First-principles data

Compound, Case, Method, Remark, "Mn d-band center (minority spin, in the conduction band) relative to the valence band maximum [eV]", Minority-spin Mn d resonant band minimum in the conduction band relative to the VBM [eV], "E_top(Mn d, minority spin, in CB) − E_VBM [eV]", Occupancy of the minority-spin Mn d level in the conduction band [%], Fraction of the minority-spin Mn d conduction-band state localized on Mn [%]
InP (space group F-43m) doped with 6.1×10²⁰ cm⁻³ Mn occupying 3.12% of the In sublattice, "periodic array of neutral dopants, at the undoped r2SCAN+rVV10 lattice, site symmetry -43m, no spin-orbit coupling", LAK on r2SCAN geometries, not checked against measurements, 2.35, 2.17, 2.54, 0.0, 57
F-43m 3C-SiC with Mn impurities filling 3.12% of the C sites (N_Mn = 1.5×10²¹ cm⁻³), "periodic array of neutral dopants, at the undoped r2SCAN lattice, site symmetry m, no spin-orbit coupling", TASK on r2SCAN geometries, "not checked against measurements; another form is close in energy, and other methods may prefer it", 3.96, 2.47, 5.45, 0.0, 42